Calculated properties

- gallium antimonide [F-43m], recoil event initiated on the antimony sublattice, E<sub>PKA</sub> = 13.1 eV, single run, coordination 4 Ga, 144-atom box, 0 K, recoil angle ≈3° to [100] and 52° to a PKA-to-neighbor bond vector, impact parameter b = 2.0 Å for Ga 4.7 Å ahead: RPBE on r2SCAN geometries (remark: not checked against measurements; the atoms were still rearranging at a trajectory's end) stored energy of the relaxed damage 1.26 eV
- BN [F-43m], recoiling B atom, bonded to 4 N, 184-atom cell at 0 K, kicked along [0.34 0.92 -1], 49° from pointing at a bonded neighbour, on a line that passes 0.6 Å from the B atom 2.5 Å ahead, one trajectory after a recoil of 74 eV: DFT (r2SCAN) (remark: not checked against measurements) stored energy of the relaxed damage 14.16 eV